| crystal | symmetry | case | method | remark | result |
|---|---|---|---|---|---|
| cubic TiAl3 | - | substitutional Nb impurity at the Al site, 1 in 24 | DFT (r2SCAN) | - | density of states within about 0.4 eV of the Fermi energy 0.480 states/eV per atom |
| CuIn4 | C2/m | neutral N in an interstitial position, 30-atom cell | DFT (r2SCAN) | - | density of states within about 0.4 eV of the Fermi energy 0.362 states/eV per atom |
| LaZrPd2 | - | (110) film, about 7 Å thick (on the ordered crystal's own axes), with Sc for the outermost La | BLYP | doubtful | density of states within about 0.2 eV of the Fermi energy 1.064 states/eV per atom |
| K2HgSeTe | P21/m | (010) surface, 9.1 Å film | DFT-LDA | - | conduction band minimum below the vacuum level 3.05 eV |